Calculated properties

According to rev-vdW-DF2, atomically adsorbed chlorine on CO-covered Mo3Si(110) (Si-terminated, initial CO coverage 3.0/nm²) (simulation cell of 1.35 nm² in the surface plane) has a shortest bond from adsorbate Cl to surface Si of 2.20 Å and a shortest bond from adsorbate Cl to surface Mo of 2.76 Å.
At the rev-vdW-DF2 level, atomic Cl adsorbed on Ru/Si-terminated CsCl-type RuSi(110) precovered with 14.4 Si per nm² (simulation cell of 0.97 nm² in the surface plane) (remark: the surface itself rearranges) shows a shortest bond from adsorbate Cl to surface Si of 2.11 Å.